{"compound": "4H-silicon carbide", "space_group": "P63mc", "system": "O atom occupying a Si lattice site", "method": "the study of a defect in HSE06 (with r2SCAN's lattice and size correction)", "donor level below the CBM (HSE06) [eV]": 1.75, "HSE06 defect acceptor level above the VBM [eV]": 1.44, "depth of the deepest CTL from the closest band edge (HSE06 hybrid functional) [eV]": 1.44}
{"compound": "ordered In0.75Al0.25As", "space_group": "P-43m", "system": "S atom occupying an As lattice site", "method": "a hydrogen-like model (on r2SCAN+rVV10's band mass)", "remark": "a hydrogen-like estimate", "donor level below the CBM (HSE06) [eV]": 0.01, "depth of the deepest CTL from the closest band edge (HSE06 hybrid functional) [eV]": 0.01}
{"compound": "BiSb3Te6", "space_group": "R3m", "system": "Zr atom occupying a Sb lattice site", "method": "a hydrogen-like model (on r2SCAN+rVV10's band mass)", "remark": "a hydrogen-like estimate", "donor level below the CBM (HSE06) [eV]": 0.00, "depth of the deepest CTL from the closest band edge (HSE06 hybrid functional) [eV]": 0.00}
{"compound": "ordered ZnSn0.5Ge0.5As2", "space_group": "I-4", "system": "Al atom occupying a Zn lattice site", "method": "a hydrogen-like model (on r2SCAN's band mass)", "remark": "a hydrogen-like estimate", "donor level below the CBM (HSE06) [eV]": 0.00, "depth of the deepest CTL from the closest band edge (HSE06 hybrid functional) [eV]": 0.00}
{"compound": "lead magnesium oxide Pb2MgO5", "space_group": "Cmcm", "system": "Fe atom occupying a Pb lattice site", "method": "the study of a defect in HSE06 (with r2SCAN's lattice and size correction)", "donor level below the CBM (HSE06) [eV]": 0.14, "depth of the deepest CTL from the closest band edge (HSE06 hybrid functional) [eV]": 0.71}
{"compound": "SmOF", "space_group": "R-3m", "system": "Nb on Sm's site", "method": "the study of a defect in HSE06 (with r2SCAN's lattice and size correction)", "remark": "4f levels left out", "donor level below the CBM (HSE06) [eV]": 2.20, "HSE06 defect acceptor level above the VBM [eV]": 5.60, "depth of the deepest CTL from the closest band edge (HSE06 hybrid functional) [eV]": 2.72}
{"compound": "indium aluminum nitride InAl2N3", "space_group": "Cmc21", "system": "Ge atom occupying an Al lattice site", "method": "a hydrogen-like model (on r2SCAN's band mass)", "remark": "a hydrogen-like estimate", "donor level below the CBM (HSE06) [eV]": 0.04, "depth of the deepest CTL from the closest band edge (HSE06 hybrid functional) [eV]": 0.04}
{"compound": "CdS2O6F2", "space_group": "P-3", "system": "Ga on Cd's site", "method": "the study of a defect in HSE06 (with r2SCAN+rVV10's lattice and size correction)", "donor level below the CBM (HSE06) [eV]": 2.01, "HSE06 defect acceptor level above the VBM [eV]": 4.68, "depth of the deepest CTL from the closest band edge (HSE06 hybrid functional) [eV]": 2.01}
{"compound": "Zn2SnGeN4", "space_group": "Pmn21", "system": "Nb on Sn's site", "method": "a hydrogen-like model (on r2SCAN's band mass)", "remark": "a hydrogen-like estimate", "donor level below the CBM (HSE06) [eV]": 0.02, "depth of the deepest CTL from the closest band edge (HSE06 hybrid functional) [eV]": 0.02}
{"compound": "Ge4SeS3", "space_group": "P-1", "system": "Ga on Ge's site", "method": "the study of a defect in HSE06 (with r2SCAN+rVV10's lattice and size correction)", "donor level below the CBM (HSE06) [eV]": 1.09, "HSE06 defect acceptor level above the VBM [eV]": 0.56, "depth of the deepest CTL from the closest band edge (HSE06 hybrid functional) [eV]": 0.56}
{"compound": "BeZnSi2P4", "space_group": "I-4", "system": "S atom occupying a P lattice site", "method": "a hydrogen-like model (on r2SCAN's band mass)", "remark": "a hydrogen-like estimate", "donor level below the CBM (HSE06) [eV]": 0.05, "depth of the deepest CTL from the closest band edge (HSE06 hybrid functional) [eV]": 0.05}
{"compound": "NiAs-type magnesium telluride", "system": "In atom occupying a Mg lattice site", "method": "the study of a defect in HSE06 (with r2SCAN+rVV10's lattice and size correction)", "donor level below the CBM (HSE06) [eV]": 0.48, "HSE06 defect acceptor level above the VBM [eV]": 1.18, "depth of the deepest CTL from the closest band edge (HSE06 hybrid functional) [eV]": 0.48}
{"compound": "ReTe2", "space_group": "P-1", "system": "interstitial Mo", "method": "the study of a defect in HSE06 (with r2SCAN+rVV10's lattice and size correction)", "donor level below the CBM (HSE06) [eV]": 0.46, "HSE06 defect acceptor level above the VBM [eV]": 0.48, "depth of the deepest CTL from the closest band edge (HSE06 hybrid functional) [eV]": 0.40}
{"compound": "HgCd2S3", "space_group": "Cc", "system": "Tl on Cd's site", "method": "a hydrogen-like model (on r2SCAN+rVV10's band mass)", "remark": "a hydrogen-like estimate", "donor level below the CBM (HSE06) [eV]": 0.01, "depth of the deepest CTL from the closest band edge (HSE06 hybrid functional) [eV]": 0.01}
{"compound": "indium tantalum oxide InTa3O9", "space_group": "P21/m", "system": "Hf atom occupying an In lattice site", "method": "the study of a defect in HSE06 (with r2SCAN's lattice and size correction)", "donor level below the CBM (HSE06) [eV]": 0.06, "depth of the deepest CTL from the closest band edge (HSE06 hybrid functional) [eV]": 0.06}
{"compound": "barium bismuth oxide BaBi2O4", "space_group": "C2/m", "system": "Nb atom occupying a Bi lattice site", "method": "the study of a defect in HSE06 (with r2SCAN+rVV10's lattice and size correction)", "donor level below the CBM (HSE06) [eV]": 1.16, "depth of the deepest CTL from the closest band edge (HSE06 hybrid functional) [eV]": 1.16}
{"compound": "zinc-blende Ge0.5Si0.5", "space_group": "F-43m", "system": "Bi atom occupying a Ge lattice site", "method": "a hydrogen-like model (on r2SCAN's band mass)", "remark": "a hydrogen-like estimate", "donor level below the CBM (HSE06) [eV]": 0.02, "depth of the deepest CTL from the closest band edge (HSE06 hybrid functional) [eV]": 0.02}
{"compound": "scandium titanium oxide Sc2Ti2O7", "space_group": "C2/m", "system": "Rh atom occupying a Ti lattice site", "method": "the study of a defect in HSE06 (with r2SCAN's lattice and size correction)", "donor level below the CBM (HSE06) [eV]": 3.39, "HSE06 defect acceptor level above the VBM [eV]": 2.97, "depth of the deepest CTL from the closest band edge (HSE06 hybrid functional) [eV]": 2.55}
{"compound": "ordered CuGaTe1.5S0.5", "space_group": "C2", "system": "Zn interstitial", "method": "the study of a defect in HSE06 (with r2SCAN+rVV10's lattice and size correction)", "donor level below the CBM (HSE06) [eV]": 0.84, "depth of the deepest CTL from the closest band edge (HSE06 hybrid functional) [eV]": 0.72}
{"compound": "ordered MgSe0.75S0.25", "space_group": "R3m", "system": "Rh atom occupying a Mg lattice site", "method": "the study of a defect in HSE06 (with r2SCAN+rVV10's lattice and size correction)", "donor level below the CBM (HSE06) [eV]": 2.93, "HSE06 defect acceptor level above the VBM [eV]": 2.70, "depth of the deepest CTL from the closest band edge (HSE06 hybrid functional) [eV]": 0.99}
{"compound": "hafnium zirconium selenide HfZr2Se6", "space_group": "P-3m1", "system": "Se self-interstitial", "method": "the study of a defect in HSE06 (with r2SCAN+rVV10's lattice and size correction)", "donor level below the CBM (HSE06) [eV]": 0.99, "depth of the deepest CTL from the closest band edge (HSE06 hybrid functional) [eV]": 0.04}
{"compound": "zinc silicate-III", "space_group": "Pnma", "system": "Cr atom occupying a Zn lattice site", "method": "the study of a defect in HSE06 (with r2SCAN's lattice and size correction)", "donor level below the CBM (HSE06) [eV]": 1.77, "depth of the deepest CTL from the closest band edge (HSE06 hybrid functional) [eV]": 1.77}
{"compound": "Ag2ZnSnTe3S", "space_group": "Cm", "system": "Sn vacancy", "method": "the study of a defect in HSE06 (with r2SCAN+rVV10's lattice and size correction)", "donor level below the CBM (HSE06) [eV]": 0.44, "HSE06 defect acceptor level above the VBM [eV]": 0.51, "depth of the deepest CTL from the closest band edge (HSE06 hybrid functional) [eV]": 0.12}
{"compound": "zirconium tin oxide ZrSnO3", "space_group": "R-3", "system": "N interstitial", "method": "the study of a defect in HSE06 (with r2SCAN+rVV10's lattice and size correction)", "donor level below the CBM (HSE06) [eV]": 2.76, "HSE06 defect acceptor level above the VBM [eV]": 0.57, "depth of the deepest CTL from the closest band edge (HSE06 hybrid functional) [eV]": 1.45}
{"compound": "ordered BeSnAs1.5P0.5", "space_group": "C2", "system": "Se atom occupying a P lattice site", "method": "a hydrogen-like model (on r2SCAN's band mass)", "remark": "a hydrogen-like estimate", "donor level below the CBM (HSE06) [eV]": 0.03, "depth of the deepest CTL from the closest band edge (HSE06 hybrid functional) [eV]": 0.03}
{"compound": "ordered Ga0.75Al0.25N", "space_group": "Cm", "system": "Fe atom occupying a Ga lattice site", "method": "the study of a defect in HSE06 (with r2SCAN's lattice and size correction)", "donor level below the CBM (HSE06) [eV]": 3.58, "HSE06 defect acceptor level above the VBM [eV]": 2.87, "depth of the deepest CTL from the closest band edge (HSE06 hybrid functional) [eV]": 0.87}
{"compound": "magnesium cadmium sulfide Mg5CdS6", "space_group": "C2/m", "system": "Mn atom occupying a Mg lattice site", "method": "the study of a defect in HSE06 (with r2SCAN's lattice and size correction)", "donor level below the CBM (HSE06) [eV]": 2.66, "depth of the deepest CTL from the closest band edge (HSE06 hybrid functional) [eV]": 0.41}
{"compound": "lanthanum scandium selenide LaScSe3", "space_group": "Pnma", "system": "Hf atom occupying a La lattice site", "method": "a hydrogen-like model (on r2SCAN's band mass)", "remark": "a hydrogen-like estimate", "donor level below the CBM (HSE06) [eV]": 0.01, "depth of the deepest CTL from the closest band edge (HSE06 hybrid functional) [eV]": 0.01}
{"compound": "ordered Hf0.875Zr0.125O2", "space_group": "P-1", "system": "Nb atom occupying a Zr lattice site", "method": "the study of a defect in HSE06 (with r2SCAN's lattice and size correction)", "donor level below the CBM (HSE06) [eV]": 2.09, "HSE06 defect acceptor level above the VBM [eV]": 4.30, "depth of the deepest CTL from the closest band edge (HSE06 hybrid functional) [eV]": 2.09}
{"compound": "stibnite-type BiSbSe3", "system": "Sb antisite on the Bi site", "method": "the study of a defect in HSE06 (with r2SCAN+rVV10's lattice and size correction)", "donor level below the CBM (HSE06) [eV]": 1.23, "depth of the deepest CTL from the closest band edge (HSE06 hybrid functional) [eV]": 0.20}
{"compound": "beta-Si3N4", "space_group": "P63/m", "system": "interstitial O", "method": "the study of a defect in HSE06 (with r2SCAN's lattice and size correction)", "donor level below the CBM (HSE06) [eV]": 4.99, "HSE06 defect acceptor level above the VBM [eV]": 1.94, "depth of the deepest CTL from the closest band edge (HSE06 hybrid functional) [eV]": 2.48}
{"compound": "Ag2HgSnTeS3", "space_group": "Cm", "system": "F interstitial", "method": "the study of a defect in HSE06 (with r2SCAN+rVV10's lattice and size correction)", "donor level below the CBM (HSE06) [eV]": 0.50, "HSE06 defect acceptor level above the VBM [eV]": 0.25, "depth of the deepest CTL from the closest band edge (HSE06 hybrid functional) [eV]": 0.25}